DFT (r2SCAN) gives RbLi₂Ga₂(BO₃)₃ (P2/c) (calculated at 300 K) a percentage contribution of four-phonon processes to the scattering of heat-carrying phonons of 10 and a 100 × κ_C/(κ_P + κ_C) of 17.

DFT (r2SCAN) gives Y₃IrAu₂In₃ (P6̄2m) an Au-site V_zz of 27.1 ×10²¹ V/m², a gold electric field gradient (EFG) asymmetry parameter of 0.00, a magnitude of the Au quadrupole coupling constant of 358 MHz and a frequency of the uppermost Au NQR line of 179 MHz.

r2SCAN+rVV10 predicts that Cs₈I₃Br₄ (C2/m) has an electron effective mass m_n* (density of states) of 0.75 mₑ, an effective density of states in the conduction band at 300 K of 1.6e+19 per cm³, an energy distance to the next-lowest conduction band with the same spin orientation of 0.44 eV, a hole effective mass of 3.0 mₑ, a valence-band density-of-states effective mass of 4.4 mₑ and an effective density of states in the valence band at 300 K of 2.3e+20 per cm³.

DFT (r2SCAN) predicts that Sr6Ge2N (P21/c) has a centroid of the occupied Ge 4s PDOS (E_VBM = 0) of -7.01 eV, a centroid of the occupied Ge 4p PDOS (E_VBM = 0) of -0.67 eV and a centroid of the occupied N 2p PDOS (E_VBM = 0) of -1.68 eV.

DFT (r2SCAN) gives amorphous Al0.8Y0.2O1.5 on GaAs (remark: a learned potential made the glass; this method failed its lab check) a density of the insulating layer of 3.554 g/cm^3 and an electronic dielectric constant of the gate insulator of 2.969.

r2SCAN with spin–orbit coupling predicts that C₂₄H₂₄MnN₂O₈ (P1̄) has a magnetocrystalline anisotropy K of 0.0034 MJ/m³ and a magnetocrystalline anisotropy energy of 0.011 meV per magnetic atom.

DFT (r2SCAN) predicts that Os-189 Mossbauer data on LiGd₂OsO₆ (P2₁/c) has a signed quadrupole coupling constant (QCC) of Os of 2.14 mm/s, an Os-site V_zz of 3.01 ×10²¹ V/m² and an osmium electric field gradient (EFG) asymmetry parameter of 0.58.

DFT (r2SCAN) predicts that VCrMn₂ (P4/mmm) (remark: may be wrong, to judge by measurements) has a D_sw of 9870 meV Å² and an exchange stiffness constant A_ex of 71 pJ/m.

r2SCAN with spin–orbit coupling predicts that polar LiOsO₃ has a magnetocrystalline anisotropy K of 8.48 MJ/m³ and a magnetocrystalline anisotropy energy of 2.6 meV per magnetic atom.

DFT (r2SCAN) gives Hf5ZnIn3 (P63/mcm) a Zn-site V_zz of -0.53 ×10²¹ V/m², a zinc electric field gradient (EFG) asymmetry parameter of 0.00, a magnitude of the Zn quadrupole coupling constant of 1.57 MHz, a frequency of the uppermost Zn NQR line of 0.472 MHz, an In-site V_zz of -7.16 ×10²¹ V/m² and an indium electric field gradient (EFG) asymmetry parameter of 0.86.

r2SCAN with spin–orbit coupling predicts that FeCoRhPt (I4̄m2) has an orbital moment per Fe atom (M ∥ c) of 0.058 μ_B, an orbital moment per Rh atom (M ∥ c) of 0.033 μ_B, an orbital moment per Pt atom (M ∥ c) of 0.088 μ_B and a m_orb(Fe) for M ∥ a of 0.068 μ_B.

DFT (r2SCAN) predicts that Au-197 Mossbauer data on Ca₃MgAu₂ (Immm) has a quadrupole splitting (QS) at the Au site of 1.11 mm/s, an Au-site V_zz of 9.23 ×10²¹ V/m² and a gold electric field gradient (EFG) asymmetry parameter of 0.94.

r2SCAN with spin–orbit coupling gives holes in WMo3Te2Se6 (P3m1) (remark: The undoped crystal's own electrons and holes change the coefficient by 10 μV/K or more up to 10¹⁸ per cm³ at 600 K and up to 10²⁰ at 900 K, and the second set's often at heavier doping and lower temperature too. Those values, of which some even have their sign reversed, hang on the gap, and on giving electrons and holes the same relaxation time. r2SCAN usually makes a gap too narrow. HSE06 gives these bands a gap of 0.83 eV) a largest ratio of power factor to scattering time at 300 K of 8.5 ×10¹⁰ W/(m K² s), a largest ratio of power factor to scattering time at 600 K of 13 ×10¹⁰ W/(m K² s) and a largest ratio of power factor to scattering time at 900 K of 17 ×10¹⁰ W/(m K² s).

r2SCAN with HSE06 band edges gives a Sc_{La} center in orthorhombic LaScO₃ (under the most favorable growth conditions for the defect) a ΔE_f(q = +1) with the Fermi energy at the VBM of 0.65 eV and a ΔE_f(q = 0) with the Fermi energy at the VBM of 1.32 eV.

r2SCAN shifted to the HSE06 gap gives Ba₂Ag₂CoO₂Se₂ (I4/mmm) a n(E ⊥ c) at 589 nm of 2.68 and an index of refraction for c-polarized light (589 nm) of 2.93.

HSE06 with spin–orbit coupling gives p-type transport in Ca₃Pb (Pm3̄m) a S at carrier concentration 1e+18 cm⁻³ and T = 900 K of -58 μV K⁻¹, a S at carrier concentration 1e+19 cm⁻³ and T = 900 K of -57 μV K⁻¹, a S at carrier concentration 1e+20 cm⁻³ and T = 900 K of -44 μV K⁻¹ and a S at carrier concentration 1e+21 cm⁻³ and T = 900 K of 66 μV K⁻¹.

DFT (r2SCAN) gives Ir-193 Mossbauer data on SrTiNbIr₂ (I4̄m2) a quadrupole splitting (QS) at the Ir site of -3.98 mm/s, an Ir-site V_zz of -25.7 ×10²¹ V/m² and an iridium electric field gradient (EFG) asymmetry parameter of 0.16.

r2SCAN+rVV10 gives the HfRu(110) (Pm3̄m)/IrSb₃(110) (Im3̄) interface (remark: this method failed a lab check: work of separation) a work of interfacial separation of 2.83 J/m2.

DFT (r2SCAN) gives the 197Au Mössbauer spectrum of Ba2AuIn3 (Cm) a quadrupole splitting (QS) at the Au site of 2.11 mm/s, an Au-site V_zz of 19.9 ×10²¹ V/m² and a gold electric field gradient (EFG) asymmetry parameter of 0.07.

r2SCAN shifted to the HSE06 gap predicts that PtAuTeO₆ (C2/c) has a refractive index at 589 nm of 2.25.

DFT (r2SCAN) predicts that La₆Y₅Mg (Immm) has a Mg-site V_zz of 0.50 ×10²¹ V/m², a magnesium electric field gradient (EFG) asymmetry parameter of 0.06, a magnitude of the Mg quadrupole coupling constant of 2.40 MHz and a frequency of the uppermost Mg NQR line of 0.720 MHz.

r2SCAN with spin–orbit coupling predicts that Bi₂Ge₂Se₅ (P3̄m1) (remark: The undoped crystal's own electrons and holes change the coefficient by 10 μV/K or more up to 10¹⁹ per cm³ at 600 K and up to 10²⁰ at 900 K, and the second set's often at heavier doping and lower temperature too. Those values hang on the gap, and on giving electrons and holes the same relaxation time. r2SCAN usually makes a gap too narrow. HSE06 gives these bands a gap of 0.39 eV) has an intrinsic Seebeck coefficient along the a axis at 900 K of 17 μV K⁻¹.

DFT (r2SCAN) gives SrInSi (P6₃/mmc) a light transmittance τ_v of a 10 nm layer of 35 %.

r2SCAN with spin–orbit coupling gives double perovskite Ca₂CrSbO₆ an orbital moment of Cr with magnetisation in the [−0.91 0 1] direction of -0.028 μ_B and an orbital moment of Cr with magnetisation in the [1 0 0.49] direction of -0.028 μ_B.